First-principles data

As measured, CaZrO3 (Pnma) has a Young's modulus of 180 GPa (ceramic). According to rigid-ion Morse (force field), calcium zirconium trioxide (CaZrO3) (R3c, rhombohedral) has a G_Hill of 87.66 GPa, a Young's modulus E in the Hill approximation of 227.0 GPa, an elastic stiffness c11 of 314.6 GPa, an elastic stiffness c12 of 138.1 GPa, an elastic stiffness c13 of 137.2 GPa and an elastic stiffness c33 of 227.4 GPa.

At the MACE-MPA-0 (machine-learned potential) level, ZnCdHgSe2Te (Cm, monoclinic) shows a G_Hill of 15.34 GPa, a Young's modulus E in the Hill approximation of 41.02 GPa, an ω_max(Γ) of the simulation cell of 187.5 cm-1, an energy relative to the composition-weighted average of Cd2HgSe2Te and Zn2HgSe2Te in their P3m1 forms of -0.835 meV atom⁻¹, a VRH Poisson's ratio of 0.337 and a longitudinal sound velocity vl (polycrystalline) of 3.197 km/s.

According to MACE-MPA-0 (machine-learned potential), Ag2ZnGeTe4 (I-4, tetragonal) has a G_Hill of 12.65 GPa, a Young's modulus E in the Hill approximation of 34.02 GPa, an elastic stiffness c11 of 48.56 GPa, an elastic stiffness c12 of 31.73 GPa, an elastic stiffness c13 of 31.26 GPa and an elastic stiffness c33 of 43.11 GPa.

At the EAM (force field) level, Ta2WNi (P4/mmm, tetragonal) shows a G_Hill of 73.63 GPa, a Young's modulus E in the Hill approximation of 194.2 GPa, an elastic stiffness c11 of 241.8 GPa, an elastic stiffness c12 of 148.8 GPa, an elastic stiffness c13 of 145.9 GPa and an elastic stiffness c33 of 244.8 GPa.

According to PET-OMat-S (machine-learned potential), Ta2Ni2Sn (Cmmm, orthorhombic) has a G_Hill of 64.38 GPa, a Young's modulus E in the Hill approximation of 171.2 GPa, a VRH Poisson's ratio of 0.329, a longitudinal sound velocity vl (polycrystalline) of 4.469 km/s, an aggregate shear-wave velocity VS of 2.254 km/s and a Debye temperature (elastic) of 300.7 K.

At the MACE-MPA-0 (machine-learned potential) level, RuPtAl2 (Pmmm, orthorhombic) shows a G_Hill of 90.44 GPa, a Young's modulus E in the Hill approximation of 238.5 GPa, a VRH Poisson's ratio of 0.318, a longitudinal sound velocity vl (polycrystalline) of 5.704 km/s, an aggregate shear-wave velocity VS of 2.944 km/s and a Debye temperature (elastic) of 407.9 K.

According to PET-OMat-S (machine-learned potential), Pb4CdSe2Te3 (R3m) has a G_Hill of 13.49 GPa, a Young's modulus E in the Hill approximation of 36.60 GPa, an elastic stiffness c11 of 59.43 GPa, an elastic stiffness c12 of 36.36 GPa, an elastic stiffness c13 of 32.41 GPa and an elastic stiffness c33 of 61.30 GPa.

At the PET-OMat-S (machine-learned potential) level, ordered In0.5Ga1.5PBi (Pm, monoclinic) shows a G_Hill of 18.96 GPa, a Young's modulus E in the Hill approximation of 49.68 GPa, a VRH Poisson's ratio of 0.310, a longitudinal sound velocity vl (polycrystalline) of 3.395 km/s, an aggregate shear-wave velocity VS of 1.782 km/s and a Debye temperature (elastic) of 195.5 K.

According to PET-OMAD-S (machine-learned potential), ordered Si0.5Sn0.5 (I2_12_12_1, orthorhombic) has a G_Hill of 26.96 GPa, a Young's modulus E in the Hill approximation of 70.07 GPa, a VRH Poisson's ratio of 0.300, a Vickers hardness (empirical model) of 4.070 GPa, a longitudinal sound velocity vl (polycrystalline) of 4.533 km/s and an aggregate shear-wave velocity VS of 2.424 km/s.

According to PET-OMat-S (machine-learned potential), Sc2LaAl9 (R-3m, rhombohedral) has a G_Hill of 42.79 GPa, a Young's modulus E in the Hill approximation of 109.2 GPa, an elastic stiffness c11 of 137.1 GPa, an elastic stiffness c12 of 51.43 GPa, an elastic stiffness c13 of 50.49 GPa and an elastic stiffness c33 of 152.4 GPa.

According to PBEsol, ordered CsCaAs0.5P0.5 (P4mm, tetragonal) has a G_Hill of 11.98 GPa, a Young's modulus E in the Hill approximation of 30.60 GPa, an elastic stiffness c11 of 47.67 GPa, an elastic stiffness c12 of 7.78 GPa and an elastic stiffness c13 of 14.84 GPa.

At the MACE-MPA-0 (machine-learned potential) level, TaVN2 (Pmm2, orthorhombic) shows a G_Hill of 129.0 GPa, a Young's modulus E in the Hill approximation of 340.4 GPa, a VRH Poisson's ratio of 0.320, a longitudinal sound velocity vl (polycrystalline) of 6.683 km/s, an aggregate shear-wave velocity VS of 3.442 km/s and a Debye temperature (elastic) of 534.2 K.

According to SevenNet-l3i5 (machine-learned potential), LaPdAu2 (R3m, rhombohedral) has a G_Hill of 13.82 GPa, a Young's modulus E in the Hill approximation of 39.20 GPa, an elastic stiffness c11 of 115.8 GPa, an elastic stiffness c12 of 90.18 GPa, an elastic stiffness c13 of 61.08 GPa and an elastic stiffness c33 of 87.42 GPa.

At the PET-MAD-S 1.6 (machine-learned potential) level, ordered In0.625Al0.375Sb (R3m, rhombohedral) shows a G_Hill of 22.82 GPa, a Young's modulus E in the Hill approximation of 58.72 GPa, an elastic stiffness c11 of 80.67 GPa, an elastic stiffness c12 of 30.25 GPa, an elastic stiffness c13 of 25.73 GPa and an elastic stiffness c33 of 87.69 GPa.

At the PET-OMat-S (machine-learned potential) level, Sc10CuAu (I4/mmm, tetragonal) shows a G_Hill of 23.08 GPa, a Young's modulus E in the Hill approximation of 60.80 GPa, an elastic stiffness c11 of 80.94 GPa, an elastic stiffness c12 of 38.14 GPa, an elastic stiffness c13 of 49.33 GPa and an elastic stiffness c33 of 63.73 GPa.

According to PBEsol, LiCu2PSe4 (I-42m, tetragonal) has a G_Hill of 20.65 GPa, a Young's modulus E in the Hill approximation of 55.16 GPa, an elastic stiffness c11 of 73.89 GPa, an elastic stiffness c12 of 45.76 GPa and an elastic stiffness c13 of 48.11 GPa.

According to SevenNet-0 (machine-learned potential), Ti3CO8 (P1, triclinic) (remark: doubtful: the cell is unstable against strain in DFT) has a G_Hill of 9.52 GPa, a Young's modulus E in the Hill approximation of 25.76 GPa, a VRH Poisson's ratio of 0.353, a longitudinal sound velocity vl (polycrystalline) of 4.632 km/s, an aggregate shear-wave velocity VS of 2.205 km/s and a Debye temperature (elastic) of 271.8 K.

At the PET-OMat-S (machine-learned potential) level, IrCu2Al4 (Cmmm) shows a G_Hill of 80.32 GPa, a Young's modulus E in the Hill approximation of 200.3 GPa, a VRH Poisson's ratio of 0.247, a longitudinal sound velocity vl (polycrystalline) of 5.874 km/s, an aggregate shear-wave velocity VS of 3.405 km/s and a Debye temperature (elastic) of 460.0 K.

At the MACE-MPA-0 (machine-learned potential) level, VIrCo (P6_3/mmc, hexagonal) shows a G_Hill of 134.2 GPa, a Young's modulus E in the Hill approximation of 344.2 GPa, an elastic stiffness c11 of 436.0 GPa, an elastic stiffness c12 of 170.8 GPa, an elastic stiffness c13 of 142.2 GPa and an elastic stiffness c33 of 606.8 GPa.

At the PET-OMAD-S (machine-learned potential) level, CaIr2SiPb (I4mm, tetragonal) shows a G_Hill of 47.51 GPa, a Young's modulus E in the Hill approximation of 123.0 GPa, an elastic stiffness c11 of 175.0 GPa, an elastic stiffness c12 of 83.39 GPa, an elastic stiffness c13 of 68.41 GPa and an elastic stiffness c33 of 125.9 GPa.

According to PET-MAD-S 1.6 (machine-learned potential), TiRhPdAg (Pmmm, orthorhombic) has a G_Hill of 76.12 GPa, a Young's modulus E in the Hill approximation of 198.6 GPa, a VRH Poisson's ratio of 0.305, a longitudinal sound velocity vl (polycrystalline) of 5.198 km/s, an aggregate shear-wave velocity VS of 2.756 km/s and a Debye temperature (elastic) of 370.8 K.

At the PET-OMAD-S (machine-learned potential) level, Ti2VC3 (P-3m1, trigonal) shows a G_Hill of 162.4 GPa, a Young's modulus E in the Hill approximation of 400.6 GPa, an elastic stiffness c11 of 460.0 GPa, an elastic stiffness c12 of 132.5 GPa, an elastic stiffness c13 of 158.2 GPa and an elastic stiffness c33 of 433.4 GPa.

At the r2SCAN level, ZrSnO4 (I41md) shows a G_Hill of 96.05 GPa, a Young's modulus E in the Hill approximation of 249.9 GPa, an ω_max(Γ) of the simulation cell of 773.2 cm-1, an energy relative to the composition-weighted average of SnO2 and ZrO2 in their P42/mnm forms of 34.59 meV atom⁻¹, a VRH Poisson's ratio of 0.301 and a longitudinal sound velocity vl (polycrystalline) of 7.473 km/s.

According to PET-OMat-S (machine-learned potential), ScZrSnC (P-3m1, trigonal) has a G_Hill of 67.49 GPa, a Young's modulus E in the Hill approximation of 166.1 GPa, an elastic stiffness c11 of 198.2 GPa, an elastic stiffness c12 of 57.20 GPa, an elastic stiffness c13 of 53.97 GPa and an elastic stiffness c33 of 196.8 GPa.

At the PET-OMAD-S (machine-learned potential) level, GeSSe (I2_12_12_1, orthorhombic) shows a G_Hill of 13.29 GPa, a Young's modulus E in the Hill approximation of 32.27 GPa, a VRH Poisson's ratio of 0.214, a longitudinal sound velocity vl (polycrystalline) of 2.990 km/s, an aggregate shear-wave velocity VS of 1.803 km/s and a Debye temperature (elastic) of 203.3 K.

According to PET-MAD-S 1.6 (machine-learned potential), SnZrCl6 (R-3, rhombohedral) has a G_Hill of 11.40 GPa, a Young's modulus E in the Hill approximation of 28.28 GPa, an elastic stiffness c11 of 31.45 GPa, an elastic stiffness c12 of 7.76 GPa, an elastic stiffness c13 of 13.52 GPa and an elastic stiffness c33 of 31.91 GPa.

At the PET-OMAD-S (machine-learned potential) level, SrMgCu2Cd2 (P-3m1, trigonal) shows a G_Hill of 17.81 GPa, a Young's modulus E in the Hill approximation of 47.06 GPa, an elastic stiffness c11 of 95.94 GPa, an elastic stiffness c12 of 54.16 GPa, an elastic stiffness c13 of 32.97 GPa and an elastic stiffness c33 of 35.97 GPa.

At the PET-OMat-S (machine-learned potential) level, ordered TiPTe0.5Se0.5 (Imm2, orthorhombic) shows a G_Hill of 62.31 GPa, a Young's modulus E in the Hill approximation of 152.9 GPa, a VRH Poisson's ratio of 0.227, a longitudinal sound velocity vl (polycrystalline) of 5.598 km/s, an aggregate shear-wave velocity VS of 3.328 km/s and a Debye temperature (elastic) of 419.2 K.

At the PBEsol level, W4Cu (I4/m, tetragonal) shows a G_Hill of 84.65 GPa, a Young's modulus E in the Hill approximation of 230.7 GPa, an elastic stiffness c11 of 405.1 GPa, an elastic stiffness c12 of 183.2 GPa, an elastic stiffness c13 of 239.5 GPa and an elastic stiffness c33 of 391.6 GPa.

At the PBE0+SOC level, LuSc3S4F4 (I4mm, tetragonal) shows a G_Hill of 57.84 GPa, a Young's modulus E in the Hill approximation of 150.3 GPa, an ω_max(Γ) of the simulation cell of 431.2 cm-1, an energy relative to the composition-weighted average of ScSF and LuSF in their P4/nmm forms of 11.91 meV atom⁻¹, a VRH Poisson's ratio of 0.300 and a longitudinal sound velocity vl (polycrystalline) of 6.336 km/s.

At the PET-OMat-S (machine-learned potential) level, Ba3Pt3AlZn2In3 (Cm, monoclinic) shows a G_Hill of 16.97 GPa, a Young's modulus E in the Hill approximation of 45.53 GPa, an ω_max(Γ) of the simulation cell of 295.5 cm-1, an energy relative to the composition-weighted average of BaPtZnIn and BaPtAlIn in their R3m forms of -0.532 meV atom⁻¹, a VRH Poisson's ratio of 0.341 and a longitudinal sound velocity vl (polycrystalline) of 3.045 km/s.

At the SevenNet-l3i5 (machine-learned potential) level, ordered CdSnAs0.5Sb1.5 (C2, monoclinic) shows a G_Hill of 10.60 GPa, a Young's modulus E in the Hill approximation of 29.24 GPa, a VRH Poisson's ratio of 0.379, a longitudinal sound velocity vl (polycrystalline) of 3.164 km/s, an aggregate shear-wave velocity VS of 1.398 km/s and a Debye temperature (elastic) of 144.3 K.